DFT results

According to r²SCAN, Hf₄TaC₄N [I4/m, no. 87] has a ρ of 13.23 g cm⁻³, a signed distance to the hull of all other phases (positive above) of 46 meV/atom, a cohesive energy of 8.05 eV atom⁻¹ and a density of states at the Fermi level of 0.22 per eV per atom.
According to r²SCAN, Ti₃Cd₂B₄ [P3̄m1, no. 164] has a ρ of 6.23 g cm⁻³, a signed distance to the hull of all other phases (positive above) of 18 meV/atom, a cohesive energy of 5.30 eV atom⁻¹ and a density of states at the Fermi level of 0.23 per eV per atom.